Calculated properties

[PBE] GeSi₅ (P3m1, No. 156), neutral interstitial H, 24-atom host supercell (remark: doubtful: the moment doesn't fit the electron count, so bands are partly filled on this k-mesh): net spin moment of the cell = 0.667 μB, largest spin moment on one atom = 0.049 μB
[PBE] Cu₂InAlO₄ (P-1, No. 2), Pb substitutional on Al, sublattice concentration 1/4: net spin moment of the cell = 0.997 μB, largest spin moment on one atom = 0.071 μB
[rev-vdW-DF2] Mg₂CdSnO₄ (Pm, No. 6), Cu substitutional on Mg (site 1 of 2), sublattice concentration 1/8 (remark: doubtful): net spin moment of the cell = 0.455 μB, largest spin moment on one atom = 0.208 μB
[PBE] chalcopyrite AgAlS₂ (I-42d, No. 122), Cd substitutional on Al, sublattice concentration 1/8: net spin moment of the cell = 0.913 μB, largest spin moment on one atom = 0.050 μB
[mBJ] Al₂BP₃ (I-4m2, No. 119), neutral P self-interstitial, 30-atom host supercell: net spin moment of the cell = 1 μB, largest spin moment on one atom = 0.252 μB
[PBE] HfS2, Sb substituting for S in a sheet, 7.14% Sb (remark: doubtful): net spin moment of the cell = 1 μB
[PBE] Na₃AuS₂ (R-3c, No. 167), neutral interstitial H, 24-atom host supercell: net spin moment of the cell = 1 μB, largest spin moment on one atom = 0.399 μB
[PW91] NaMnSb (P4/nmm, No. 129), neutral Sb-on-Na antisite defect, 24-atom host supercell: net spin moment of the cell = 0.000 μB, largest spin moment on one atom = 3.907 μB
[PBE+D3] In5GaN6 (P3m1), neutral In vacancy (site 2 of 5), 36-atom cell: net spin moment of the cell = 3.062 μB, largest spin moment on one atom = 0.822 μB
[PBE] MgCd₃S₃Se (R3m, No. 160), neutral vacant Cd site (next to 1 S and 3 Se), 32-atom host supercell (remark: doubtful: the moment doesn't fit the electron count, so bands are partly filled on this k-mesh): net spin moment of the cell = 0.562 μB, largest spin moment on one atom = 0.137 μB
[PBE] ScGaAlN3 (P3m1), Si substituting for Ga (site 2 of 2), 1 in 6 (remark: doubtful: the moment doesn't fit the electron count, so bands are partly filled on this k-mesh): net spin moment of the cell = 0.875 μB, largest spin moment on one atom = 0.156 μB
[PBE] kyanite (Al2SiO5) (P-1), Zn substituting for Al (site 2 of 4), 1 in 8: net spin moment of the cell = 0.998 μB, largest spin moment on one atom = 0.248 μB
[r2SCAN] WMoAl₁₀ (P312, No. 149), Fe substitutional on Al (site 5 of 5), sublattice concentration 1/40 (remark: doubtful): net spin moment of the cell = 3.107 μB
[r²SCAN+D3(BJ)] Sc₂InGaO₆ (Cm, No. 8), F substitutional on O (next to 1 Ga), sublattice concentration 1/18: net spin moment of the cell = 1 μB, largest spin moment on one atom = 0.172 μB
[PBEsol] YCuZnP₂ (P3m1, No. 156), neutral vacant P site (next to 1 Cu and 3 Zn), 30-atom host supercell (remark: doubtful): net spin moment of the cell = 0.488 μB, largest spin moment on one atom = 0.034 μB
[PBE] LiHS (Pmc2₁, No. 26), Br substitutional on S (site 1 of 2), sublattice concentration 1/8: net spin moment of the cell = 1 μB, largest spin moment on one atom = 0.324 μB
[PBEsol+U] TiSi₃O₈ (Immm, No. 71), N substitutional on O (site 2 of 3), sublattice concentration 1/24: net spin moment of the cell = 1 μB, largest spin moment on one atom = 0.525 μB
[AM05] rhombohedral perovskite KNbO₃, W substitutional on Nb, with 25% tungsten (remark: doubtful): net spin moment of the cell = 0.247 μB, largest spin moment on one atom = 0.073 μB
[rev-vdW-DF2] WCrSe4 (P-6m2), neutral Se vacancy (next to 3 Cr), 24-atom cell (remark: doubtful): net spin moment of the cell = 4.065 μB, largest spin moment on one atom = 1.728 μB
[PBEsol] Cs₂PtH₆ (Fm-3m, No. 225), Fe substitutional on Pt, sublattice concentration 1/4: net spin moment of the cell = 2 μB, largest spin moment on one atom = 2.045 μB
[RPBE] scheelite CaWO₄, Nb substitutional on W, sublattice concentration 1/4: net spin moment of the cell = 1 μB, largest spin moment on one atom = 0.176 μB
[PBEsol] B20 CoGe (P213), neutral Ge-on-Co antisite, 32-atom cell (remark: doubtful: the moment doesn't fit the electron count, so bands are partly filled on this k-mesh): net spin moment of the cell = 1.184 μB, largest spin moment on one atom = 0.093 μB
[PBE] ScAl₃C₃ (P6₃/mmc, No. 194), neutral vacant Al site (3-fold site), 42-atom host supercell (remark: doubtful: the moment doesn't fit the electron count, so bands are partly filled on this k-mesh): net spin moment of the cell = 2.174 μB, largest spin moment on one atom = 0.610 μB
[r²SCAN+rVV10] HfTiO₄ (C2/m, No. 12), neutral interstitial H, 36-atom host supercell: net spin moment of the cell = 1 μB, largest spin moment on one atom = 0.455 μB
[PBE] ilmenite-type MgSnO₃, neutral vacant Mg site, 40-atom host supercell: net spin moment of the cell = 2 μB, largest spin moment on one atom = 0.328 μB
[AM05] cubic Co₃O₄, neutral vacant Co site (6-fold site), 28-atom host supercell (remark: doubtful): net spin moment of the cell = 0.004 μB, largest spin moment on one atom = 2.167 μB
[AM05] calcite-type InBO₃, Hg substitutional on B, sublattice concentration 1/8 (remark: doubtful: a missing or small moment may come from starting with too little spin, or none): net spin moment of the cell = 0.000 μB, largest spin moment on one atom = 0.000 μB
[LDA+U] Mn₂V₂O₇ (C2/m, No. 12), neutral Mn self-interstitial, 33-atom host supercell: net spin moment of the cell = 37 μB, largest spin moment on one atom = 4.464 μB
[PBE] Na₂LiF₃ (P-3m1, No. 164), Mn substitutional on Li, sublattice concentration 1/4 (remark: doubtful: the moment doesn't fit the electron count, so bands are partly filled on this k-mesh): net spin moment of the cell = 4.375 μB, largest spin moment on one atom = 3.901 μB
[r2SCAN] C, Li at a substitutional site in a sheet, with 1.39% lithium (remark: doubtful: the moment doesn't fit the electron count, so bands are partly filled on this k-mesh): net spin moment of the cell = 2 μB, largest spin moment on one atom = 0.239 μB
[optB88-vdW] Mo2SSe3 (P3m1), Sb substituting for S (site 2 of 2), 1 in 6 (remark: doubtful): net spin moment of the cell = 0.005 μB, largest spin moment on one atom = 0.001 μB
[PBE+U] In₂AlP₂As (P3m1, No. 156), Zn substitutional on Al, biaxially strained by +1.5% in the ordered crystal's own (0001) plane, 1 out of 4 (remark: doubtful): net spin moment of the cell = 0.215 μB, largest spin moment on one atom = 0.019 μB